| formula | case | functional | B-O distance at the transition state (a bond that the reaction forms) [Å] | H-O distance at the transition state (a bond that the reaction forms) [Å] | H-H distance at the transition state (a bond that the reaction forms) [Å] | O-H distance at the transition state (a bond that the reaction breaks, shorter of two) [Å] | O-H distance at the transition state (a bond that the reaction breaks, longer of two) [Å] | B-H distance at the transition state (a bond that the reaction breaks) [Å] |
|---|---|---|---|---|---|---|---|---|
| α-cristobalite SiO2(101) with 4.9 single silanols per nm² | reaction O-BH2* + H2O → O-BH(OH)* + H2 (co-reactant's ligand exchange; following O-H* + BH3 → O-BH2* + H2; the grafted B is bonded to one O of the surface), 1.63 nm² cell | r²SCAN+rVV10 | 1.53 | 1.07 | 1.08 | 1.16 | 1.43 | 1.33 |